Computed values

When bismuth replacing molybdenum in TiMoSe₄ (No. 187) (1-in-4 replacement) is calculated with PET-OMAD-S (machine-learned potential) (remark: doubtful: it includes the strain energy of another functional's geometry), the ΔE_sub is 4.15 eV.

When Hf₃Ru₃BiP₂ (No. 174) is calculated with DFT (PBEsol), the atomic volume is 16.3 Å³ per atom.

We ran DFT (PBEsol) on a (110) slab of Heusler MnAu₂Al (4.4 Å thick film) and found that its surface energy γ is 1.18 J/m^2.

When a (112̄0) slab of CdZnS₂ (No. 160) (5.9 Å thick film) is calculated with hybrid DFT (HSE06), the E_vac − E_CBM is 3.41 eV.